First-principles data

DFT-r2SCAN predicts that monoclinic Ba8In8O19 (010) [Cm, no. 8] (outermost layer 3 Ba, subsurface 4 O, from the bulk band edges) has an ionization potential (IP) of 2.57 eV.
DFT-HSE06 predicts that orthorhombic CuRuF7 (101) [Imma, no. 74] (outermost layer F, subsurface Cu, from the bulk band edges) has an ionization potential (IP) of 10.79 eV.
r²SCAN+rVV10 predicts that monoclinic MgSnAsP (010) [Cc, no. 9] (outermost layer SnAsP, subsurface Mg, from the bulk band edges) has an ionization potential (IP) of 5.46 eV.
DFT-HSE06 gives the (11-2) surface of In2Se5 [C2/m] (ending in Se over In, from the bulk band edges) an ionization potential (IP) of 5.80 eV.
r²SCAN+rVV10 gives orthorhombic ordered In0.2Al0.8Sb (010) [Imm2, no. 44] (outermost layer AlSb, subsurface InSb, from the bulk band edges) an ionization potential (IP) of 4.90 eV.
r²SCAN+U gives monoclinic La3VO5(OH)3 (001) [P21/m, no. 11] (outermost layer 2 O, subsurface OH3, from the bulk band edges) an ionization potential (IP) of 3.64 eV.
DFT-HSE06 predicts that the (10-10) surface of catamarcaite (Cu6GeWS8) (outermost layer half a layer of Cu4S4, subsurface CuWS2, from the bulk band edges) has an ionization potential (IP) of 5.36 eV.
DFT-HSE06 predicts that monoclinic Bi3SbTe6 (10-1) [P21/m, no. 11] (outermost layer Te, subsurface Bi, from the bulk band edges) has an ionization potential (IP) of 5.36 eV.
DFT-HSE06 gives the (10-1) surface of Bi3AsSe3 [P21/m] (ending in Se over Se and Bi, from the bulk band edges) an ionization potential (IP) of 5.51 eV.
DFT-r2SCAN gives triclinic AgTi4(PO4)6 (100) [P-1, no. 2] (outermost layer O (out of AgO2), subsurface O, from the bulk band edges) an ionization potential (IP) of 8.35 eV.
DFT-HSE06 gives rhombohedral Na2Mn3Cl8 (0001) [R-3m, no. 166] (outermost layer Na, subsurface 4 Cl, from the bulk band edges) an ionization potential (IP) of 6.05 eV.
DFT-r2SCAN predicts that the (110) surface of Cd2ZnO3 [Imm2] (ending in half a plane of Cd over O, from the bulk band edges) has an ionization potential (IP) of 5.24 eV.
DFT-HSE06 predicts that the (001) surface of CsCuS4 [P212121] (ending in Cs over S, from the bulk band edges) has an ionization potential (IP) of 4.40 eV.
As measured, FeSi2 (β, Cmce) has an ionisation energy of 4.71 eV (n-type film, epitaxial on Si(111), photoelectron threshold). DFT-r2SCAN predicts that the (110) surface of FeSi2 [Cmce] (ending in Si over Si and Si, from the bulk band edges) has an ionization potential (IP) of 5.02 eV.
DFT-HSE06 gives orthorhombic BaLa2O4 (001) [Pnma, no. 62] (outermost layer O, subsurface O and Ba, from the bulk band edges) an ionization potential (IP) of 5.45 eV.
DFT-HSE06 gives trigonal Ba3ZrSn2O9 (01-11) [P-3m1, no. 164] (outermost layer ZrSn2O6, subsurface Ba3O3, from the bulk band edges) an ionization potential (IP) of 6.64 eV.